Calculated properties

transition-state theory on optB88-vdW//r2SCAN+rVV10 run on clean (0001) facet of Ru, reaction [C4H9S]* + Ta(NMe2)5 → NMe2* + [C4H9S]Ta(NMe2)4 (Ta(NMe2)5 = pentakis(dimethylamido)tantalum) at a full inhibitor layer of butanethiol (bound by BuSH → C4H9S* + ½ H2; 5.7 per nm²), less one molecule per cell,, supercell area 1.57 nm², p_gas = 10 Pa (remark: not checked against measurements; a structure isn't fully relaxed; an inhibitor lifts off the surface, over an unknown barrier; from a constrained structure, not a true saddle; with estimated vibrations) finished: log10 of the rate constant from the adsorbed state in s⁻¹ at 250 °C = -48.2